First-principles data

SnV (P6/mmm, #191), -1% equibiaxial strain in (10-10) / DFT (r2SCAN) / lattice constant c: 4.577 Å / density: 7.234 g/cm³ / mean distance to the nearest neighbour: 2.719 Å / shortest distance from V to its first shell of neighbours: 2.692 Å / longest distance from V to its first shell of neighbours: 2.775 Å / strain normal to the (10-10) plane: 0.632 %
AuCrZr2 (P4/mmm, #123) / AM05 (remark: doubtful: it includes the strain energy of another functional's geometry) / formation energy: -0.19 eV per atom
Pb4Cd2I11Br (Pm, #6) / r2SCAN+rVV10 / calculated band gap: 2.26 eV
NiCu2Ru5 (R-3m, #166) / BEEF-vdW / calculated band gap: 0.00 eV